Simulation summary

Calculations on the (100) surface of YRu2Si2 (space group I4/mmm) (8.3 Å film) with r2SCAN meta-GGA (remark: doubtful: it includes the strain energy of another functional's geometry) yield an E_surf of 2.40 J m⁻².
Calculations on the (111) facet of L12 Fe3Ni (6.1 Å film) with DFT (PBEsol) yield an E_surf of 2.56 J m⁻².
Measurements on Be (hcp, P63/mmc) find a mean surface energy of 1 J/m². With PET-OMAD-S (machine-learned potential), we obtain for the (11-20) facet of hexagonal Be (space group P63/mmc) (6.8 Å film) an E_surf of 2.33 J m⁻².
With DFT (PBEsol), we obtain for the (100) facet of FeB-type TiSi (space group Pnma) (16.1 Å film) an E_surf of 2.62 J m⁻².
Calculations on the (100) facet of orthorhombic HfNiSi2 (space group Pmn21) (3.8 Å film) with DFT (PBE) (remark: doubtful: it includes the strain energy of another functional's geometry) yield an E_surf of 1.44 J m⁻².
With DFT (PBE), we obtain for the (110) surface of α-SnS (space group Pnma) (9.5 Å film) an E_surf of 0.35 J m⁻².
With DFT (PBEsol), we obtain for the (010) surface of IrPtSi2 (space group P21/m) (3.6 Å film) an E_surf of 1.66 J m⁻².
With DFT (PBE), we obtain for the (110) facet of tetragonal HfTiO4 (space group I41/amd) (9.6 Å film) an E_surf of 0.82 J m⁻².